DFT-PBE predicts that As1 Ga1 In1 Sb1 [No. 156] has an elastic constant C44 of 21.14 GPa, a Poisson's ratio (Hill average) of 0.263, a Vickers hardness (empirical estimate) of 3.940 GPa, a longitudinal speed of sound in a polycrystal of 3.910 km/s, a transverse speed of sound in a polycrystal of 2.218 km/s and an elastic Debye temperature of 236.7 K.
PET-OMat-S (machine-learned potential) gives Al2 N7 Sc2 Y3 [No. 160] (biaxial ε$_∥$ = -1%, (0001) plane) an energy relative to the unstrained cell of 3.203 meV/atom and a mean in-plane stress, positive in tension of -4.342 GPa.
revPBE predicts that Rh2 Ti1 W1 [No. 123] has a density of states within about 0.2 eV of the Fermi level of 0.881 states/eV per atom and a mean Fermi velocity of 4.122 10⁵ m/s.
PET-OMAD-S+D3(BJ) (machine-learned potential) predicts that In1 Sb1 Se2 Te1 [No. 160] has an elastic constant C44 of 18.47 GPa.